Q: What does linear response in PBEsol give for NaIr2Si2 in I4/mmm?
A: The λ_ep is 0.44.

Q: What does linear response in PBEsol give for tetragonal Pd2CdGa in P4/mmm, #123?
A: The λ_ep is 0.35.

Task: estimate the linear response in PBEsol result for cubic PaN2 in Fm-3m, #225.
Answer: λ_ep 0.44

Q: What does linear response in PBEsol give for orthorhombic SrSn2 in Imma, #74?
A: The λ_ep is 0.75.

Task: estimate the linear response in PBEsol result for TlPb3Se3S in Pm-3m.
Answer: λ_ep 0.98

Q: What does linear response in PBEsol give for tetragonal GeP in I4mm?
A: The λ_ep is 0.33.

Task: estimate the linear response in PBEsol result for rhombohedral Sc2TaMoC4 in R-3m, #166.
Answer: λ_ep 0.88

Task: estimate the linear response in PBEsol result for tetragonal YIr2BeSi in I4mm, #107.
Answer: λ_ep 0.34

Task: estimate the linear response in PBEsol result for heazlewoodite (nickel subsulfide).
Answer: λ_ep 0.14

Task: estimate the linear response in PBEsol result for CsCl-type LaTl.
Answer: λ_ep 0.52

Task: estimate the linear response in PBEsol result for rhombohedral TiWC2 in R-3m, #166.
Answer: λ_ep 0.81

Q: What does linear response in PBEsol give for tetragonal Hf3Te2 in I4/mmm, #139?
A: The λ_ep is 0.39.

Task: estimate the linear response in PBEsol result for Ra3Au in R-3c.
Answer: λ_ep 0.16

Q: What does linear response in PBEsol give for trigonal ScTiMo2C4 in P-3m1, #164?
A: The λ_ep is 0.97.

Q: What does linear response in PBEsol give for LaLuHg2 in Fm-3m?
A: The λ_ep is 0.79.

Q: What does linear response in PBEsol give for LuSbTe in P4/nmm?
A: The λ_ep is 0.35.